Relaxed structures from a DFT study of P on Ge's site next to a vacancy of Ge in Ge (Fd-3m); at the measured lattice

They can include metastable forms, forms that only their symmetry keeps from distorting, and reference structures, such as a clean host or a free molecule. Many lattices were held, and may come from another functional. Learned potentials proposed many of the starting structures, and made any amorphous part.

A supercell with the defect (62 Ge and 1 P atoms, charge -3), relaxed in r2SCAN:
63
Lattice="-11.3141 0.0001 0 -0.0001 11.3155 0 0 0 -11.3156" pbc="T T T"
Ge -4.902 6.413 -10.724
Ge -10.727 0.587 -10.609
Ge -4.898 0.667 -10.553
Ge -7.802 3.513 -10.612
Ge -2.127 3.514 -10.606
Ge -10.648 6.418 -10.553
Ge -7.8 9.188 -10.606
Ge -0.832 8.079 -9.469
Ge -3.236 10.484 -9.469
Ge -6.345 2.126 -9.21
Ge -0.687 2.12 -9.167
Ge -9.189 4.97 -9.21
Ge -3.484 5.026 -9.228
Ge -6.289 7.832 -9.228
Ge -9.195 10.629 -9.167
Ge -2.002 6.497 -7.898
Ge -4.818 9.314 -7.898
Ge -7.754 0.718 -7.766
Ge -2.16 0.678 -7.812
Ge -10.596 3.561 -7.766
Ge -4.921 3.57 -7.815
Ge -7.745 6.394 -7.815
Ge -10.636 9.156 -7.812
Ge -3.512 2.136 -6.368
Ge -6.352 4.963 -6.387
Ge -0.729 4.995 -6.393
Ge -9.179 7.803 -6.368
Ge -3.498 7.817 -6.442
Ge -6.319 10.587 -6.393
Ge -0.687 10.629 -6.383
Ge -9.199 2.116 -6.349
Ge -7.774 3.541 -4.953
Ge -4.919 6.397 -5.006
Ge -2.109 9.207 -4.958
Ge -10.613 0.701 -4.91
Ge -4.938 0.693 -4.942
Ge -2.094 3.544 -4.942
Ge -10.621 6.377 -4.942
Ge -7.771 9.222 -4.942
Ge -3.553 4.955 -3.559
Ge -6.36 7.763 -3.559
Ge -6.38 2.097 -3.529
Ge -0.763 2.07 -3.476
Ge -9.217 4.935 -3.529
Ge -0.698 7.821 -3.493
Ge -9.245 10.552 -3.476
Ge -3.494 10.617 -3.493
Ge -7.794 0.672 -2.101
Ge -10.643 3.521 -2.101
Ge -4.951 3.523 -2.134
Ge -7.792 6.364 -2.134
Ge -2.199 6.397 -2.106
Ge -4.918 9.117 -2.105
Ge -2.04 0.578 -1.961
Ge -10.737 9.275 -1.961
Ge -9.26 2.055 -0.66
Ge -3.54 2.091 -0.726
Ge -6.377 4.938 -0.729
Ge -0.727 4.986 -0.676
Ge -9.223 7.775 -0.726
P -3.476 7.839 -0.707
Ge -6.329 10.589 -0.676
Ge -1.1 10.215 -0.214

A supercell with the defect (62 Ge and 1 P atoms, charge -3), relaxed in HSE06:
63
Lattice="-11.3141 0.0001 0 -0.0001 11.3155 0 0 0 -11.3156" pbc="T T T"
Ge -4.891 6.425 -10.721
Ge -10.732 0.582 -10.618
Ge -7.8 3.515 -10.613
Ge -2.123 3.52 -10.609
Ge -7.795 9.192 -10.609
Ge -4.892 0.665 -10.545
Ge -10.649 6.423 -10.545
Ge -0.848 8.083 -9.47
Ge -3.232 10.468 -9.47
Ge -6.348 2.124 -9.209
Ge -0.692 2.115 -9.173
Ge -9.191 4.967 -9.209
Ge -3.48 5.027 -9.226
Ge -6.288 7.835 -9.226
Ge -9.2 10.624 -9.173
Ge -2.001 6.493 -7.89
Ge -4.822 9.315 -7.89
Ge -7.76 0.714 -7.771
Ge -2.163 0.674 -7.813
Ge -10.601 3.555 -7.771
Ge -4.924 3.569 -7.816
Ge -7.746 6.392 -7.816
Ge -10.641 9.153 -7.813
Ge -9.2 2.115 -6.353
Ge -3.516 2.134 -6.372
Ge -6.354 4.961 -6.386
Ge -0.725 4.991 -6.391
Ge -9.181 7.8 -6.372
Ge -3.502 7.813 -6.439
Ge -6.324 10.591 -6.391
Ge -0.688 10.628 -6.382
Ge -7.776 3.539 -4.954
Ge -4.922 6.393 -5.002
Ge -2.112 9.204 -4.958
Ge -10.613 0.701 -4.91
Ge -4.941 0.696 -4.941
Ge -2.097 3.54 -4.943
Ge -10.618 6.374 -4.941
Ge -7.775 9.218 -4.943
Ge -3.55 4.956 -3.556
Ge -6.359 7.765 -3.556
Ge -6.376 2.105 -3.529
Ge -0.763 2.07 -3.476
Ge -9.21 4.939 -3.529
Ge -0.698 7.82 -3.495
Ge -9.244 10.552 -3.476
Ge -3.495 10.617 -3.495
Ge -7.791 0.674 -2.105
Ge -10.64 3.524 -2.105
Ge -4.949 3.526 -2.127
Ge -7.788 6.366 -2.127
Ge -2.198 6.401 -2.104
Ge -4.914 9.117 -2.104
Ge -2.042 0.578 -1.963
Ge -10.736 9.274 -1.963
Ge -9.259 2.055 -0.662
Ge -3.538 2.093 -0.722
Ge -6.368 4.947 -0.721
Ge -0.721 4.992 -0.679
Ge -9.222 7.777 -0.722
P -3.468 7.847 -0.707
Ge -6.323 10.595 -0.679
Ge -1.108 10.208 -0.222

A supercell with the defect (62 Ge and 1 P atoms, charge -3), relaxed in PBEsol:
63
Lattice="-11.3141 0.0001 0 -0.0001 11.3155 0 0 0 -11.3156" pbc="T T T"
Ge -4.879 6.436 -10.727
Ge -10.759 0.555 -10.616
Ge -7.805 3.51 -10.617
Ge -2.125 3.517 -10.612
Ge -7.798 9.19 -10.612
Ge -4.889 0.661 -10.548
Ge -10.654 6.426 -10.548
Ge -0.842 8.099 -9.479
Ge -3.216 10.474 -9.479
Ge -6.347 2.123 -9.211
Ge -0.69 2.117 -9.175
Ge -9.192 4.968 -9.212
Ge -3.473 5.033 -9.23
Ge -6.282 7.842 -9.23
Ge -9.198 10.626 -9.176
Ge -1.992 6.505 -7.9
Ge -4.81 9.324 -7.9
Ge -7.758 0.714 -7.771
Ge -2.158 0.673 -7.812
Ge -10.6 3.557 -7.771
Ge -4.921 3.573 -7.822
Ge -7.742 6.394 -7.822
Ge -10.642 9.158 -7.812
Ge -9.202 2.112 -6.352
Ge -3.516 2.135 -6.374
Ge -6.354 4.961 -6.389
Ge -0.723 4.996 -6.394
Ge -9.18 7.799 -6.374
Ge -3.498 7.817 -6.445
Ge -6.319 10.592 -6.394
Ge -0.685 10.631 -6.378
Ge -7.776 3.539 -4.957
Ge -4.92 6.395 -5.008
Ge -2.111 9.204 -4.96
Ge -10.612 0.702 -4.901
Ge -4.941 0.698 -4.941
Ge -2.094 3.539 -4.943
Ge -10.616 6.374 -4.941
Ge -7.776 9.221 -4.944
Ge -3.551 4.956 -3.558
Ge -6.359 7.765 -3.558
Ge -6.38 2.104 -3.527
Ge -0.774 2.061 -3.465
Ge -9.21 4.935 -3.527
Ge -0.692 7.826 -3.497
Ge -9.254 10.541 -3.465
Ge -3.489 10.623 -3.497
Ge -7.794 0.671 -2.103
Ge -10.644 3.521 -2.103
Ge -4.949 3.527 -2.128
Ge -7.788 6.366 -2.128
Ge -2.193 6.404 -2.109
Ge -4.911 9.122 -2.109
Ge -2.033 0.551 -1.94
Ge -10.763 9.282 -1.94
Ge -9.275 2.04 -0.655
Ge -3.535 2.088 -0.728
Ge -6.365 4.949 -0.72
Ge -0.722 4.993 -0.679
Ge -9.226 7.78 -0.728
P -3.439 7.876 -0.703
Ge -6.322 10.594 -0.679
Ge -1.166 10.15 -0.162

A supercell with the defect (62 Ge and 1 P atoms, charge -3), relaxed in RPBE:
63
Lattice="-11.3141 0.0001 0 -0.0001 11.3155 0 0 0 -11.3156" pbc="T T T"
Ge -4.873 6.442 -10.726
Ge -10.764 0.551 -10.625
Ge -7.806 3.509 -10.619
Ge -2.125 3.516 -10.612
Ge -7.798 9.19 -10.612
Ge -4.883 0.656 -10.54
Ge -10.659 6.432 -10.54
Ge -0.869 8.109 -9.495
Ge -3.206 10.447 -9.495
Ge -6.345 2.122 -9.209
Ge -0.691 2.112 -9.176
Ge -9.193 4.97 -9.21
Ge -3.471 5.036 -9.227
Ge -6.279 7.844 -9.227
Ge -9.203 10.624 -9.176
Ge -1.986 6.509 -7.901
Ge -4.806 9.329 -7.901
Ge -7.761 0.714 -7.77
Ge -2.167 0.663 -7.822
Ge -10.6 3.554 -7.77
Ge -4.92 3.576 -7.824
Ge -7.739 6.395 -7.824
Ge -10.652 9.148 -7.822
Ge -9.203 2.112 -6.351
Ge -3.519 2.132 -6.378
Ge -6.354 4.961 -6.388
Ge -0.723 4.997 -6.393
Ge -9.183 7.797 -6.378
Ge -3.499 7.816 -6.446
Ge -6.318 10.593 -6.393
Ge -0.686 10.63 -6.383
Ge -7.775 3.54 -4.957
Ge -4.919 6.396 -5.008
Ge -2.111 9.204 -4.96
Ge -10.613 0.701 -4.902
Ge -4.94 0.7 -4.939
Ge -2.095 3.538 -4.945
Ge -10.614 6.375 -4.939
Ge -7.776 9.221 -4.945
Ge -3.55 4.958 -3.556
Ge -6.357 7.765 -3.556
Ge -6.38 2.106 -3.525
Ge -0.774 2.061 -3.465
Ge -9.209 4.935 -3.525
Ge -0.69 7.827 -3.495
Ge -9.253 10.542 -3.465
Ge -3.488 10.625 -3.495
Ge -7.793 0.671 -2.103
Ge -10.643 3.522 -2.103
Ge -4.948 3.527 -2.126
Ge -7.788 6.367 -2.126
Ge -2.193 6.41 -2.103
Ge -4.905 9.123 -2.103
Ge -2.026 0.551 -1.938
Ge -10.764 9.29 -1.938
Ge -9.277 2.038 -0.657
Ge -3.536 2.085 -0.727
Ge -6.363 4.952 -0.716
Ge -0.721 4.995 -0.677
Ge -9.23 7.779 -0.727
P -3.43 7.885 -0.691
Ge -6.32 10.595 -0.677
Ge -1.171 10.145 -0.17
